- RuP₃O₉ in P2₁/c: HSE calculated direct gap Eg^dir 2.43 eV
- Cu₂CrSe₄ in I4̄2m: GW (G₀W₀@HSE06) calculated direct gap Eg^dir 1.06 eV, quasiparticle renormalization factor Z at the VBM 0.74, Z(CBM) 0.69, calculated spin-orbit-corrected direct band-gap energy 1.05 eV
- AcCuAsH in P3m1: HSE calculated direct gap Eg^dir 1.59 eV, calculated band gap with SOC 0.78 eV, calculated spin-orbit-corrected direct band-gap energy 1.56 eV
- CaThV₂O₈ in I4̄m2: HSE calculated direct gap Eg^dir 4.56 eV, calculated band gap with SOC 4.57 eV, calculated spin-orbit-corrected direct band-gap energy 4.57 eV